Calculated properties

formula & symmetry & functional & result \\
\hline
Mo$_{13}$W$_{3}$ & Amm2 & r²SCAN & lightness (L*) 81; a* coordinate in CIELAB color space 1; colour coordinate b* -1; metric chroma C*$_{ab}$ 1 \\
CaNaBr$_{3}$ & R$\bar{3}$ & r2SCAN+rVV10 & calculated band gap 5.3 eV \\